DFT results

Compound & Symmetry & System & Functional & Result \\
\hline
Pt2Si3 & P63/mmc & neutral Pt-on-Si antisite (4-fold site), 30-atom cell & PBE & density of states within about 0.4 eV of the Fermi level 0.296 states/eV per atom \\
Ta3NbSi4C8 & P3m1 & - & r2SCAN & density of states within about 0.4 eV of the Fermi level 0.220 states/eV per atom \\
BiSbTe$_3$ & P2$_1$/m & 2D form, layer number N = 1 & PBEsol+D3 & electron affinity 4.23 eV \\
ZnCdSSe & P3m1 & antimony atom occupying a selenium lattice site (SbSe) (next to 1 Cd and 3 Zn), substituted fraction x = 1/8 & MACE-MPA-0+D3(BJ) (machine-learned potential) & substitution energy 2.01 eV \\